Formula & Space group & Method & Result \\
\hline
CaGaGe & P6₃/mmc & phonons alone in r2SCAN, at 300 K & electron mean free path λ at 300 K (r2SCAN, with any SOC correction) 6.4 nm; resistivity due to phonon scattering at 300 K, calculated with the r2SCAN functional and any correction for spin-orbit interaction 108.60 μΩ cm \\
Zr₃FeN & Cmcm & r2SCAN meta-GGA & calculated band gap Eg 0.00 eV \\